Q: What does r²SCAN+rVV10 give for the reaction O-Sb(OEt)2* + Te(SiMe3)2 → O-Sb(OEt)(Te(SiMe3))* + SiMe3(OEt) (ligand swap with a co-reactant; following O-H* + Sb(OEt)3 → O-Sb(OEt)2* + EtOH; the grafted Sb is bonded to one O of the surface) on α-cristobalite SiO2(101) with single silanols (one OH per surface Si) at 4.9 per nm² (surface supercell of 1.63 nm²) (remark: not checked against measurements)?
A: The energy barrier measured from the adsorbed state is 0.87 eV, the transition state energy with respect to the isolated reactants is 0.09 eV and the Ea,rev (from adsorbed products) is 0.84 eV.

Task: estimate the r²SCAN+rVV10 result for Hf0.5Zr0.5O2 + 12.5 at.% Ti (cation basis), orthorhombic Pbca, antipolar (on a (001) polar-phase template at +2% epitaxial strain, in its own energetically favored orientation, one Hf14Zr14Ti4O64 quasirandom configuration).
Answer: ECN of O 3.4 and mean bond length at O sites 2.132 Å

Q: What does r²SCAN on HSE06 geometries give for the Zn_Al-N_O associate in corundum (Al2O3) (charge -1, spin 1/2, about C1 symmetry, nucleus: O with 4 Al at 1.85 to 1.99 Å, 2.63 Å from the atom with the most spin)?
A: The ¹⁷O quadrupole coupling constant is 2.18 MHz and the Voronoi spin population of the atom is 0.037 electrons.

Q: What does r²SCAN+rVV10 give for an F atom (bonded to 2 Hf of the surface) of reacted F2 (split into 2 × F (on Hf)) on fluorinated (001)-oriented m-HfO2 slab with 7.6 bridge-bonded F atoms per nm² (adsorbate coverage of 0.95 per nm²) (remark: one of several forms of this termination; the surface is metastable, as it has a lower form; other products may be lower)?
A: The d_min(F_ads–Hf_surf) is 2.09 Å, the longest F–Hf(surf) bond length is 2.13 Å and the height along the surface normal, measured from the adsorbate-free slab's topmost heavy atom is -0.1 Å.

Q: What does HISS give for Ga_i near the amorphous SiO2/amorphous InGaZnO4 interface, model 2 (0.5 Å into the amorphous InGaZnO4 from interface 2, bonded to 5 O at charge +3, bonded to 1 In + 3 O at charge +1) (remark: one site in one model; the glass itself may hold the carrier; includes a wider rearrangement of the stack; the defect moves or rebonds away from this site; not converged with the cell's size; its depth differs with its charge; the same calculation in HSE06 missed its lab check)?
A: The E(+3/+1) − EV, with EV of amorphous InGaZnO4 is 3.40 eV.

Q: What does rev-vdW-DF2 give for MoOCl2/Mo3Si(110) (Si-terminated, Si precoverage 17.7 nm⁻²) (A = 1.35 nm²) (remark: the search may have missed a lower arrangement of the layer)?
A: The sum of net atomic Bader charges over the adsorbate is -1.46 e, the change in surface work function after adsorption is 0.44 eV and the ω_max of the adsorbate (harmonic) is 671 cm-1.

Q: What does RPBE//rev-vdW-DF2 give for the surface reaction SiH3CH3* → SiH2CH3* + H* over PtSi(011), Si-terminated, axes b < a < c, with a preadsorbed F density of 7.6 per nm² (A = 1.58 nm²) (remark: not checked against measurements; the surface itself rearranges; the layer rearranges into a lower form than its reference; it may split as it lands; an adsorbed state may be short-lived; the layer has a lower arrangement that the search missed; may include a further rebuilding of the surface)?
A: The reaction energy E_rxn, non-interacting separate adsorbates is 0.27 eV.

Q: What does rev-vdW-DF2//r²SCAN+rVV10 give for the reaction Cl(g) → Cl(surface) on hexagonal 4H-SiC(11-20), initially bare, with Cl adsorbed at 3.7 per nm² (cell area 1.07 nm²) (remark: r2SCAN+rVV10 missed its lab check on metals)?
A: The mean reaction energy between zero coverage and this coverage is -3.57 eV.

Q: What does binary-encounter-Bethe (BEB) theory on G0W0 levels//ωB97X-D3(BJ) give for gaseous CHF2CF2 (name: 1,1,2,2-tetrafluoroethyl radical) (remark: not checked against measurements)?
A: The 100 eV total electron ionisation (EI) cross-section is 8.12 Å², the 200 eV total electron ionisation (EI) cross-section is 7.47 Å², the 500 eV total electron ionisation (EI) cross-section is 4.95 Å² and the 1000 eV total electron ionisation (EI) cross-section is 3.16 Å².

Task: estimate the r²SCAN result for an H atom (neighbours Ga at 1.57 Å (which has 3 O), Zn at 1.72 Å (3 O); nearest O at 2.48 and 2.59 Å) at an O vacancy with one H 3.2 Å away (charge -1; as H on metal; the missing O was bonded to 1 In, 1 Ga and 1 Zn; the metals nearest to the vacant site are In at 1.7 Å, In at 2.0 Å, In at 2.3 Å, Zn at 2.3 Å and Zn at 3.7 Å) in amorphous In-Ga-Zn-O (In:Ga:Zn = 5:1:6) (remark: such values missed their lab check, which had only other elements; a learned potential made the glass; the structure isn't a minimum in HSE06; metals trap two of the electrons, and in HSE06 such forms are almost never as stable as charge +1).
Answer: quadrupolar coupling C_Q(²H) 0.095 MHz and electric-field-gradient (EFG) asymmetry η 0.15

Q: What does r²SCAN give for a freestanding 4.09 nm (110) film of tetragonal tungsten silicide (WSi2) (I4/mmm) (conduction along [1-1-1] at 300 K, 18 atomic planes thick) (remark: not checked against measurements)?
A: The width-normalized ballistic conductance is 10.9 G₀/nm, the Sharvin conductance per unit area is 0.207 ×10¹⁵ S/m², the bulk-normalized ballistic conductance per area is 1.36 and the conductivity normalised by its bulk value at the same constant τ is 0.841.

Q: What does TASK on r²SCAN geometries give for F-43m GaSb with [Si_Ga] = 1.1×10²¹ cm⁻³ (6.25% of Ga sites) (without spin-orbit coupling, r2SCAN+rVV10 cell size and shape kept as before doping, periodically spaced neutral dopants) (remark: the same calculation in HSE06 missed its lab check)?
A: The theoretical change in the gap between the host-like VBM and CBM on doping is -0.080 eV.

Task: estimate the harmonic transition-state theory on rev-vdW-DF2 result for surface decomposition of AlF2I* to AlFI* + F* on the Al termination of Ni2Al3(10-11) (remark: this method missed its lab check on barriers).
Answer: log10 of the forward rate coefficient in s⁻¹ at 200 °C 6.6, log10 of the forward rate coefficient in s⁻¹ at 300 °C 7.8, log10 of the forward rate coefficient in s⁻¹ at 400 °C 8.6, log₁₀(k_−1/s⁻¹), reverse step, per site with θ = 1 for each reacting adsorbate, T = 300 °C 9.9 and log10 of the reaction probability per gas-surface collision at 300 °C 0.0

Q: What does harmonic transition-state theory on rev-vdW-DF2 give for the reaction MoO2I2* → MoO2I* + I* on Mo(110) precovered with 3.6 C2H5 per nm² (1.12 nm² cell) (remark: this method missed its lab check on clean surfaces' barriers; the layer rearranges into a higher form than its reference, and a lower one may exist; no saddle, as the path falls straight to the products; may be too fast, as any rise to the separated fragments isn't counted)?
A: The log10 of the forward rate coefficient in s⁻¹ at 200 °C is 12.1, the log10 of the forward rate coefficient in s⁻¹ at 300 °C is 12.1, the log10 of the forward rate coefficient in s⁻¹ at 400 °C is 12.2 and the log10 of the reactive sticking coefficient at 300 °C, neglecting site blocking by the layer is 0.0.

Q: What does PBE0-D3(BJ) on r²SCAN+rVV10 geometries give for the reaction W-O + HF → W-F + H-O of one molecule with one W-O bond in a-WO3 (average of 3 typical bonds) (remark: the same calculation in r2SCAN+rVV10 missed its lab check on reaction energies; a learned potential made the glass; its cells are open ones, with large voids; the search is unsure in glasses with a metal; at some sites the attacked bond doesn't fully break)?
A: The reaction energy ΔE referenced to the isolated molecule and the bare glass, negative if favorable is 0.10 eV.

Task: estimate the transition-state theory on r²SCAN+rVV10 result for the etch step (*Ge)3GeF + H2O(g) → (*Ge)2GeF(OH) + *GeH (H2O breaking the Ge-Ge back bond) on Ge(111) capped by a monolayer of F, one on each topmost Ge (cell area 1.25 nm²) (remark: this method missed its lab check on barriers).
Answer: base-10 logarithm of the forward rate per unoccupied site in s⁻¹, from the gas at 1 Torr, 25 °C -18.2, base-10 logarithm of the forward rate per unoccupied site in s⁻¹, from the gas at 1 Torr, 250 °C -9.5, base-10 logarithm of the forward rate per unoccupied site in s⁻¹, from the gas at 1 Torr, 600 °C -4.8, log10 k (k in s⁻¹) at 25 °C, starting from the adsorbed state -16.6, log10 k (k in s⁻¹) at 250 °C, starting from the adsorbed state -4.4 and log10 k (k in s⁻¹) at 600 °C, starting from the adsorbed state 2.2